CCSD(T)//ωB97X-D3(BJ) run on the gas-phase dissociation GeF(NH2) → Ge(NH2) + F (remark: not checked against measurements) finished: bond dissociation energy (BDE) at 0 K = 5.52 eV
r²SCAN-D4//ωB97X-D3(BJ) run on the gas-phase dissociation AlH(OMe)2 → AlH(OMe) + OCH3 (remark: not checked against measurements) finished: bond dissociation energy (BDE) at 0 K = 4.61 eV